revTPSS predicts that Pb2Ag2La (I4/mmm) (remark: doubtful: it includes the strain energy of another functional's geometry) has a formation energy of -0.19 eV atom⁻¹.

PBEsol predicts that Be4RbAs3 (P4/mmm) has a cell volume per atom of 17.7 A^3/atom.

HSE06+D3(BJ) gives VTa2TiS8 (P2/m) (using the HfTa2VS8 cell parameters) a computed E_gap of 0.00 eV.

PBEsol predicts that NiCuScGe2 (I-4m2) (using the YCuNiGe2 cell parameters) has a density of states N(E) averaged over approximately EF ± 0.2 eV of 0.425 states/eV per atom.

ωB97X gives H2Ca2O3 (P-3m1) (+1.6% uniaxial strain parallel to [11-20]) a strong-absorption onset (α = 10 μm⁻¹) of 11.02 eV, a R(589 nm) of 4.036 %, a n at 589 nm of 1.503, an extinction coefficient at 589 nm of 0.000, a n at 193 nm of 1.568 and an extinction coefficient at 193 nm of 0.000.

r²SCAN+rVV10 gives BaTa4C6 (P4/mmm) a density of states N(E) averaged over approximately EF ± 0.4 eV of 0.489 states/eV per atom.

r2SCAN gives Lu3ScHfN4 (Cm) (+1.5% shear strain between [010] and [100]) a computed E_gap of 0.00 eV.

LDA gives Nb2SSeTe2 (P3m1) a density of states N(E) averaged over approximately EF ± 0.2 eV of 1.092 states/eV per atom.

LDA predicts that C5H3Br2N (Fmm2) has a hole effective mass mh* harmonically averaged over directions of 1.047 m_0.

PET-MAD-S 1.6 (machine-learned potential) gives WSi (P213) (+3% uniaxial strain parallel to [111]) an E(ε) − E(0) of 12.98 meV atom⁻¹ and a uniaxial stress (+ tensile, − compressive) of 9.985 GPa.

HSE06 predicts that AlBiO3 (C2/m) (on the lattice of ScBiO3) has an average nearest-neighbour interatomic distance of 1.895 Å and a ⟨dNN⟩ (Al site, 6-fold coordination) of 2.041 Å.

TPSS predicts that InWO4 (Cmmm) (+2% uniaxial strain parallel to [010]) has a density of states N(E) averaged over approximately EF ± 0.2 eV of 0.212 states/eV per atom.